Formula, Space group, Case, Functional, Remark, Result
"hydrogen interstitial defect in a-In-Hf-O, In/Hf = 5/1", -, "per-site values, averaged", HSE06 + transition-state theory with r²SCAN prefactors, a learned potential made the glass; not checked against measurements; only 7 of 18 sites gave a value; in r2SCAN it would probably ionise first at some sites; a larger cell would probably lower r2SCAN's barrier at some sites, "log10 rate constant (s⁻¹) at 100 °C for transfer of H from metal to oxygen forming OH, lowest-barrier path, charge state -1 2.7; log10 rate constant (s⁻¹) at 250 °C for transfer of H from metal to oxygen forming OH, lowest-barrier path, charge state -1 5.6; log10 rate constant (s⁻¹) at 400 °C for transfer of H from metal to oxygen forming OH, lowest-barrier path, charge state -1 7.2"
"bare, unpassivated (100) TiN", -, "surface Ti atom (bonded to 5 N, and to N of the adsorbate; level with the adsorbate-free surface's top heavy atom; one of 2 alike) beside the adsorbed product of the step N2H4 → NHNH2* + H* (N2H4 dissociates at a bond to H), coverage 0.86 × 10¹⁴ cm⁻²", r²SCAN+rVV10, the program warned about the relaxation's electronic state; the product may have lower forms, length of the shortest titanium–nitrogen bond 2.09 Å; length of the longest titanium–nitrogen bond 2.14 Å; titanium–nitrogen bond distance to the adsorbate 2.32 Å
H–Si(100)(2×1) with one Si–H bond per dimer atom, -, "band of the antisymmetric deformation of CH3 bonded to C (2 modes per cell) at the reacting site after the step Si-H* + Ru(EtCp)(dmpd) → Si-Ru(EtCp)* + Hdmpd (dmpd = 2,4-dimethylpentadienyl), simulation cell of 1.2 nm²", DFT (PBEsol), "not checked against measurements; the product may have lower forms; rough, from few k-points", total in-plane IR intensity per cell (both components added) 18 km/mol
MgZnO₂ (Pmc2₁) with 6.25% Ge substitution for Zn (1.3×10²¹ cm⁻³), -, "ordered alloy, periodic array of neutral dopants, at the undoped r2SCAN lattice, site symmetry m", DFT (r2SCAN), "not checked against measurements; another form is close in energy, and other methods may prefer it", average Ge nearest-neighbor distance 2.158 Å; shortest bond length around Ge 1.932 Å; maximum nearest-neighbour distance of Ge 2.807 Å; displacement Δr of Ge relative to the host lattice site 0.07 Å; average nearest-neighbor distance of the replaced atom in the undoped crystal 1.982 Å; average relative change in lattice parameter for an unconstrained cell 0.223 %
Pt₂Si, No. 139, -, PBEsol + non-self-consistent spin-orbit coupling on rescaled r²SCAN geometries, not checked against measurements, bulk ballistic conductance per unit area along [001] at 300 K 0.929 ×10¹⁵ S/m²
Ir self-diffusion along the coincidence interface of Ir(111) with Ta-terminated WC-type TaN(0001), -, "matched at 16:13 surface cells, rotated by 13.9°, TaN strained by 2.7% and 2.7%", RPBE, the same calculation in r2SCAN missed its lab check; an idealized interface, "sum of migration energy along [1̄01] and any defect formation energy 2.80 eV; sum of migration energy along [12̄1] and any defect formation energy 2.80 eV; activation energy difference relative to bulk diffusion, along the easiest direction -1.27 eV"
GaP, -, "substitutional N impurity at the P site complexed with an interstitial H atom (N(P)–Hᵢ), q = -1, C2v", HSE06 at r²SCAN's lattice, the cell may be too small, average distance between the defect H and its 2 neighbouring Ga atoms in a supercell of 64 lattice sites sampled at a single k-point 1.785 Å; average distance between the defect N and its 2 neighbouring Ga atoms in a supercell of 64 lattice sites sampled at a single k-point 1.992 Å
transition state for oxygen diffusion into stepped iridium(211), -, "Γ_O = 15.1 nm⁻² (11 atoms per cell), only the most weakly bound adatom displaced, between the most stable site 0–2.15 Å deep and the most stable site 2.15–4.3 Å deep", rev-vdW-DF2, -, lower frequency of the two O modes orthogonal to the reaction coordinate in a rigid host 301 1/cm; upper transverse-mode frequency of oxygen in the rigid-lattice approximation 498 1/cm
ordered Hf₀.₅Zr₀.₅O₂, No. 7, "substitutional W impurity at the Hf site complexed with an interstitial H atom (W(Hf)–Hᵢ), polar orthorhombic phase, Hf and Zr in alternate (001) planes, charge 0, C1 symmetry, local vibrational mode: the highest of 3, mainly a stretch of W-H", HSE06 at r²SCAN's lattice, -, harmonic vibrational frequency 2117 1/cm
Al–P bond oxidation in AlCl₂(H₂O)-PH₂ (AlP cluster model) by aqueous H₂O₂, -, "3 extra explicit H2O, [etchant] = 1 M, multistep oxidation pathway", LC-ωPBE-D3(BJ)/SMD//B3LYP-D4, "this method missed its lab check; the change with temperature is unreliable; the metal has fewer neighbors than in many solids, so may react far more easily than its film; the metal may hold too few waters; ωB97M-V's barriers on metals are below measured ones", per-bond log10 TST rate (rate in s⁻¹) for 1 M etchant at T = 80 °C -3.1
monoclinic As₂Se₃, No. 14, "substitutional Cd impurity at the As site (CdAs), 4e Wyckoff site, 3 Se neighbours, mean distance 2.42 Å", DD-RSH-CAM, a charge may not be stable; this method missed its lab check, most positive thermodynamically stable charge state 3 e
reaction Al(dmap)(CH3)2* → Al(CH3)2* + dmap* on Ni(111), -, dmap: 1-dimethylamino-2-propoxide, r²SCAN+rVV10//rev-vdW-DF2, this method puts whole depositions too far uphill; a pose with a barely broken bond is lower, "energy change of the surface reaction, each species adsorbed on its own -0.28 eV"